According to r2SCAN+U, CuFe5O9 [P-1] has a shear modulus G of 92 GPa and a Young modulus of 242 GPa.

At the r²SCAN level, Na11Sb3S16 [P1] shows a shear modulus G of 9 GPa and a Young modulus of 22 GPa.

At the GGA-PBEsol level, PdIn7V7O28(SO4) [P1] shows a shear modulus G of 40 GPa and a Young modulus of 102 GPa.

According to r²SCAN, WCo7 [P-6m2] has a shear modulus G of 98 GPa and a Young modulus of 257 GPa.

According to r²SCAN, vanadium monosulfide [P6_3/mmc] has a shear modulus G of 66 GPa and a Young modulus of 162 GPa.

According to r²SCAN, Tm2Ru2Sn [P4/mbm] has a shear modulus G of 42 GPa and a Young modulus of 113 GPa.

At the r²SCAN level, Fe2W4O11Te2 [Cmmm] shows a shear modulus G of 65 GPa and a Young modulus of 165 GPa.

At the r2SCAN+rVV10 level, AgCd4InTe2Se4 [C2] shows a shear modulus G of 14 GPa and a Young modulus of 38 GPa.

According to r²SCAN, FeCoSi2 [P2_1] has a shear modulus G of 144 GPa and a Young modulus of 357 GPa.

According to r²SCAN, Ga2GeO5 [P-6] has a shear modulus G of 51 GPa and a Young modulus of 131 GPa.

According to r²SCAN, Mg9V2O12 [C2/m] has a shear modulus G of 123 GPa and a Young modulus of 295 GPa.

According to r2SCAN+rVV10, InAlWO6 [P321] has a shear modulus G of 90 GPa and a Young modulus of 235 GPa.

At the r2SCAN+U level, MgFeV2O8 [P-1] shows a shear modulus G of 51 GPa and a Young modulus of 126 GPa.

According to r2SCAN+rVV10, cubic rubidium antimonide has a shear modulus G of 7 GPa and a Young modulus of 18 GPa.

According to LDA, LaCu4P2 [P4_2/mnm] has a shear modulus G of 35 GPa and a Young modulus of 96 GPa.

At the r²SCAN level, FeSi64 [P-43m] shows a shear modulus G of 67 GPa and a Young modulus of 164 GPa.

According to r²SCAN, Zr5CN4 [P6_3/mmc] has a shear modulus G of 169 GPa and a Young modulus of 414 GPa.

According to r²SCAN, CsRuIrGeAs [Imm2] has a shear modulus G of 27 GPa and a Young modulus of 66 GPa.

At the GGA-PBEsol level, NiPt3Sn4 [P-3m1] shows a shear modulus G of 50 GPa and a Young modulus of 134 GPa.

According to r2SCAN+rVV10, Ac2AsP [R-3m] has a shear modulus G of 43 GPa and a Young modulus of 108 GPa.

At the r²SCAN level, Ni7Pd2B8 [C2/m] shows a shear modulus G of 95 GPa and a Young modulus of 254 GPa.

At the r²SCAN level, MgTiN2 [Fdd2] shows a shear modulus G of 128 GPa and a Young modulus of 307 GPa.

In experiments on TiO2 (phase not stated), the Young's modulus is 282 GPa (ceramic, 298 K, extrapolated to zero porosity). In experiments on TiO2 (rutile, P42/mnm), the shear modulus is 113.1 GPa. At the r2SCAN+U level, titanium dioxide [C2/m] shows a shear modulus G of 66 GPa and a Young modulus of 177 GPa.

According to r²SCAN, Ta2V3O12 [Pbcn] has a shear modulus G of 32 GPa and a Young modulus of 85 GPa.

According to r²SCAN, CaYO2 [R-3m] has a shear modulus G of 90 GPa and a Young modulus of 222 GPa.

Experiment gives FeAl (B2, Pm-3m) a Young's modulus of 261 GPa. At the r²SCAN level, iron monoaluminide [R-3m] shows a shear modulus G of 67 GPa and a Young modulus of 173 GPa.

At the LDA level, Ni3SiTe5 [P31m] shows a shear modulus G of 23 GPa and a Young modulus of 61 GPa.

At the r²SCAN level, Pd11Ag24Te [P1] shows a shear modulus G of 34 GPa and a Young modulus of 94 GPa.

According to r2SCAN+U+rVV10, AgMnAsO4 [Pnma] has a shear modulus G of 36 GPa and a Young modulus of 98 GPa.

According to r²SCAN, Ni3ZnGa3Sn [R-3m] has a shear modulus G of 52 GPa and a Young modulus of 138 GPa.

According to r2SCAN+rVV10, Th2GeC [R-3m] has a shear modulus G of 44 GPa and a Young modulus of 117 GPa.

At the r2SCAN+rVV10 level, Mg3In4 [Cmmm] shows a shear modulus G of 17 GPa and a Young modulus of 45 GPa.